First-principles data

BEEF-vdW on rev-vdW-DF2 geometries gives an ordered monolayer of the alcohol C10H5F17O (R-OH → RO* + H*, R = 1H,1H,2H,2H-perfluorodecyl, H* on a surface anion) on adsorbate-free monoclinic ZrO2(-111) surface (coverage 3.38 molecules nm⁻², 3 per surface cell) (remark: not checked against measurements; protons moved, so the layer isn't quite the equation's product) a SAM formation energy per molecule vs the unfunctionalized surface and gas-phase precursor (negative if exothermic) of -1.72 eV.
BEEF-vdW on rev-vdW-DF2 geometries gives an ordered monolayer of the carboxylic acid C8H8O2 (R-COOH → RCOO* + ½ H2, R = benzyl) on adsorbate-free Cu(100) surface (coverage 5.26 molecules nm⁻², 2 per surface cell) (remark: not checked against measurements) a SAM formation energy per molecule vs the unfunctionalized surface and gas-phase precursor (negative if exothermic) of -0.55 eV and a work function of the bare surface of 4.74 eV.
r²SCAN+rVV10 on rev-vdW-DF2 geometries gives an ordered monolayer of the aminosilane C10H16F9NSi (O-H* + R-SiMe2(NMe2) → O-SiMe2R* + HNMe2, R = 1H,1H,2H,2H-perfluorohexyl) on hydroxylated α-Al2O3(0001) (15.3 bridging OH/nm²) (coverage 3.41 molecules nm⁻², 2 per surface cell) (remark: not checked against measurements) a SAM formation energy per molecule vs the unfunctionalized surface and gas-phase precursor (negative if exothermic) of 0.35 eV.
rev-vdW-DF2 predicts that an ordered monolayer of the phosphonic acid C10H6F17O3P (R-PO(OH)2 → RPO3H* + ½ H2, R = 1H,1H,2H,2H-perfluorodecyl) on theta-TaN(0001) terminated by Ta (coverage 3.36 molecules nm⁻², 1 per surface cell) (remark: not checked against measurements; the uncoated surface has a lower, rebuilt form; a packing that reacted further is lower, so the layer may not last) has a SAM formation energy per molecule vs the unfunctionalized surface and gas-phase precursor (negative if exothermic) of -3.50 eV and an area-normalised energy of reaction between the uncoated substrate and the vapour (negative when exothermic) of -11.8 eV/nm².